{"formula": "unsupported (-111) nanosheet comprising 6 cationic layers of m-HfO2 (P21/c)", "case": "scandium doping in the innermost layers, 2 Sc in place of Hf plus 1 O vacancy per 44 Å², bare surfaces", "xc": "one-shot HSE06 on r2SCAN+rVV10 orbitals and geometries", "remark": "not checked against measurements", "solution energy (taking up bixbyite Sc2O3 and giving off monoclinic HfO2) [eV per Sc]": 0.736}